Computed values

An inhibitor layer of phenol (bound by phenol → C6H5O* + ½ H2) on bare Cu(111) surface (simulation cell cross-section 1.48 nm²) was studied in RPBE//r2SCAN+rVV10 (remark: r2SCAN+rVV10 missed its lab check on layers' densities and losses), where its reaction energy per added molecule (from 0 to 0.7 per nm²) equals 1.32 eV, its reaction energy per added molecule (from 0.7 to 1.3 per nm²) equals 1.41 eV, its reaction energy per added molecule (from 1.3 to 2 per nm²) equals 1.35 eV, its reaction energy per added molecule (from 2 to 2.7 per nm²) equals 0.80 eV, its reaction energy per added molecule (from 2.7 to 3.4 per nm²) equals -0.42 eV and its reaction energy per added molecule (from 3.4 to 4 per nm²) equals 1.90 eV.
An inhibitor layer of acetic acid (bound by AcOH → C2H3O2* + H*) on clean (001) surface of C54-type TiSi2 (simulation cell cross-section 1.57 nm²) was studied in rev-vdW-DF2//r2SCAN+rVV10 (remark: r2SCAN+rVV10 missed its lab check on layers' densities and losses; the slab has a lower form), where its reaction energy per added molecule (from 0 to 0.6 per nm²) equals -2.43 eV, its reaction energy per added molecule (from 0.6 to 1.3 per nm²) equals -2.42 eV, its reaction energy per added molecule (from 1.3 to 1.9 per nm²) equals -2.20 eV, its reaction energy per added molecule (from 1.9 to 2.6 per nm²) equals -1.81 eV, its reaction energy per added molecule (from 2.6 to 3.2 per nm²) equals -2.17 eV and its reaction energy per added molecule (from 3.2 to 3.8 per nm²) equals -0.97 eV.
An inhibitor layer of butyltrihydroxysilane (bound by Si(nBu)(OH)3 → SiC4H11O3* + ½ H2) on bare Mo(110) (1.54 nm² cell) was studied in RPBE//r2SCAN+rVV10 (remark: r2SCAN+rVV10 missed its lab check on layers' densities and losses), where its reaction energy per added molecule (from 0 to 0.7 per nm²) equals -0.76 eV, its reaction energy per added molecule (from 0.7 to 1.3 per nm²) equals -0.72 eV, its reaction energy per added molecule (from 1.3 to 2 per nm²) equals -0.79 eV, its reaction energy per added molecule (from 2 to 2.6 per nm²) equals -0.97 eV, its reaction energy per added molecule (from 2.6 to 3.3 per nm²) equals -0.73 eV and its reaction energy per added molecule (from 3.3 to 3.9 per nm²) equals -0.88 eV.
Within r2SCAN+rVV10, an inhibitor layer of hexanethiol (bound by HexSH + OH* → C6H13S* + H2O) on a-Al2O3 (7.2 OH/nm²) (simulation cell cross-section 1.11 nm²) (remark: this method missed its lab check on layers' densities and losses; one patch of a glass that a learned potential made; the slab has a lower form) is found to have a reaction energy per added molecule (from 0 to 0.9 per nm²) of -0.14 eV, a reaction energy per added molecule (from 0.9 to 1.8 per nm²) of -0.05 eV, a reaction energy per added molecule (from 1.8 to 2.7 per nm²) of -0.04 eV, a reaction energy per added molecule (from 2.7 to 3.6 per nm²) of 0.12 eV, a reaction energy per added molecule (from 3.6 to 4.5 per nm²) of -0.07 eV and a reaction energy per added molecule (from 4.5 to 5.4 per nm²) of 0.86 eV.
Within BEEF-vdW on rev-vdW-DF2 geometries, an ordered monolayer of the thiol C4H10S (R-SH → RS* + ½ H2, R = butyl) on pristine Ni(111) (remark: not checked against measurements; a small difference, which magnifies errors) is found to have a reaction energy per added molecule (on going from 3.85 to 4.81 per nm², negative if favourable) of -1.8 eV and a reaction energy per added molecule (on going from 4.81 to 5.50 per nm², negative if favourable) of -0.8 eV.
Within r2SCAN+rVV10 on rev-vdW-DF2 geometries, an ordered monolayer of the carboxylic acid C12H24O2 (R-COOH → RCOO* + ½ H2, R = undecyl) on bare W(110) (remark: not checked against measurements; a small difference, which magnifies errors) is found to have a reaction energy per added molecule (on going from 4.04 to 4.72 per nm², negative if favourable) of -3.5 eV.
An inhibitor layer of methanesulfonic acid (bound by MeSO3H → CH3SO3* + ½ H2) on clean (100) surface of TiN (simulation cell cross-section 1.78 nm²) was studied in RPBE//r2SCAN+rVV10 (remark: r2SCAN+rVV10 missed its lab check on layers' densities and losses; its electronic state is in doubt), where its reaction energy per added molecule (from 0 to 0.6 per nm²) equals -1.79 eV, its reaction energy per added molecule (from 0.6 to 1.1 per nm²) equals -1.85 eV, its reaction energy per added molecule (from 1.1 to 1.7 per nm²) equals -1.76 eV and its reaction energy per added molecule (from 5.6 to 6.2 per nm²) equals 4.66 eV.
An ordered monolayer of the thiol C8H18S (R-SH → RS* + ½ H2, R = octyl) on bare Co(0001) was studied in optB88-vdW on rev-vdW-DF2 geometries (remark: not checked against measurements; a small difference, which magnifies errors), where its reaction energy per added molecule (on going from 3.81 to 4.76 per nm², negative if favourable) equals -2.6 eV and its reaction energy per added molecule (on going from 4.76 to 5.44 per nm², negative if favourable) equals -2.8 eV.
An ordered monolayer of the carboxylic acid C13H26O2 (R-COOH → RCOO* + H*, R = dodecyl, H* on a surface anion) on bare (-111) surface of the monoclinic polymorph of HfO2 was studied in optB88-vdW on rev-vdW-DF2 geometries (remark: not checked against measurements; a small difference, which magnifies errors), where its reaction energy per added molecule (on going from 2.29 to 4.58 per nm², negative if favourable) equals -3.1 eV.
Within rev-vdW-DF2, an ordered monolayer of the alcohol C10H5F17O (R-OH → RO* + H*, R = 1H,1H,2H,2H-perfluorodecyl, H* on a surface anion) on bare (001) surface of the monoclinic polymorph of WO3 (remark: not checked against measurements; a small difference, which magnifies errors; at one density or more, protons moved, so the layer isn't quite the equation's product) is found to have a reaction energy per added molecule (on going from 1.84 to 3.69 per nm², negative if favourable) of -1.9 eV.
An inhibitor layer of butanal (bound by butanal → C4H8O*) on Cu2O(100) with 5.6 bridging OH per nm² (a model of copper's native oxide) (1.43 nm² cell) was studied in rev-vdW-DF2//r2SCAN+rVV10 (remark: r2SCAN+rVV10 missed its lab check on layers' densities and losses; sensitive to the site; this layer may not form), where its reaction energy per added molecule (from 4.2 to 4.9 per nm²) equals -0.23 eV and its reaction energy per added molecule (from 4.9 to 5.6 per nm²) equals 0.33 eV.
An inhibitor layer of hexamethyldisilazane (bound by SiMe3(NHSiMe3) + H* → SiC3H9* + SiC3H11N) on methylated amorphous SiO2 (a model of SiOCH), with 2.8 Si-CH3 and 1.4 OH per nm² (1.45 nm² cell) was studied in rev-vdW-DF2//r2SCAN+rVV10 (remark: r2SCAN+rVV10 missed its lab check on layers' densities and losses; another form might fill its gaps; one patch of a glass that a learned potential made; the slab may have a lower form), where its reaction energy per added molecule (from 0 to 0.7 per nm²) equals -0.80 eV and its reaction energy per added molecule (from 0.7 to 1.4 per nm²) equals 0.47 eV.
An ordered monolayer of the thiol C18H38S (R-SH → RS* + ½ H2, R = octadecyl) on pristine Au(111) was studied in rev-vdW-DF2 (remark: not checked against measurements; without the metal adatoms that real thiolates bind; without the herringbone reconstruction; a small difference, which magnifies errors), where its reaction energy per added molecule (on going from 3.92 to 4.58 per nm², negative if favourable) equals -2.0 eV and its reaction energy per added molecule (on going from 4.58 to 5.49 per nm², negative if favourable) equals -1.3 eV.
An inhibitor layer of 1,2,4-triazole (bound by triazole → C2H3N3*) on bare Ru(0001) (1.57 nm² cell) was studied in rev-vdW-DF2//r2SCAN+rVV10 (remark: r2SCAN+rVV10 missed its lab check on layers' densities and losses), where its reaction energy per added molecule (from 0 to 0.6 per nm²) equals -3.25 eV, its reaction energy per added molecule (from 0.6 to 1.3 per nm²) equals -2.97 eV, its reaction energy per added molecule (from 1.3 to 1.9 per nm²) equals -2.80 eV, its reaction energy per added molecule (from 1.9 to 2.5 per nm²) equals -2.99 eV, its reaction energy per added molecule (from 2.5 to 3.2 per nm²) equals -2.71 eV and its reaction energy per added molecule (from 3.2 to 3.8 per nm²) equals -2.68 eV.
An inhibitor layer of benzenethiol (bound by PhSH + NH2* → C6H5S* + NH3) on amorphous Si3N4 with 4.3×10¹⁴ cm⁻² NH2 and 4.3×10¹⁴ cm⁻² NH (simulation cell cross-section 1.16 nm²) was studied in rev-vdW-DF2//r2SCAN+rVV10 (remark: r2SCAN+rVV10 missed its lab check on layers' densities and losses; one patch of a glass that a learned potential made; the slab has a lower form; this layer may not form), where its reaction energy per added molecule (from 0 to 0.9 per nm²) equals -0.42 eV, its reaction energy per added molecule (from 0.9 to 1.7 per nm²) equals -0.38 eV, its reaction energy per added molecule (from 1.7 to 2.6 per nm²) equals -0.29 eV, its reaction energy per added molecule (from 2.6 to 3.4 per nm²) equals 0.13 eV and its reaction energy per added molecule (from 3.4 to 4.3 per nm²) equals 0.88 eV.
An inhibitor layer of butanethiol (bound by BuSH + OH* → C4H9S* + H2O) on amorphous Ta2O5 with 4.7 OH per nm² (1.27 nm² cell) was studied in rev-vdW-DF2//r2SCAN+rVV10 (remark: r2SCAN+rVV10 missed its lab check on layers' densities and losses; one patch of a glass that a learned potential made; the slab has a lower form), where its reaction energy per added molecule (from 0 to 0.8 per nm²) equals -0.18 eV, its reaction energy per added molecule (from 0.8 to 1.6 per nm²) equals -0.04 eV and its reaction energy per added molecule (from 1.6 to 2.4 per nm²) equals 0.10 eV.
An ordered monolayer of the alcohol C12H26O (R-OH → RO* + H*, R = dodecyl, H* on a surface anion) on bare anatase TiO2(101) slab was studied in r2SCAN+rVV10 on rev-vdW-DF2 geometries (remark: not checked against measurements; a small difference, which magnifies errors; at one density or more, protons moved, so the layer isn't quite the equation's product), where its reaction energy per added molecule (on going from 2.58 to 3.45 per nm², negative if favourable) equals -1.9 eV and its reaction energy per added molecule (on going from 3.45 to 5.17 per nm², negative if favourable) equals -2.1 eV.
Within BEEF-vdW on rev-vdW-DF2 geometries, an ordered monolayer of the thiol C4H10S (R-SH → RS* + H*, R = butyl, H* on a surface anion) on bare rutile SnO2(110) (remark: not checked against measurements; sensitive to the slab's thickness; a small difference, which magnifies errors) is found to have a reaction energy per added molecule (on going from 2.33 to 3.11 per nm², negative if favourable) of -1.3 eV.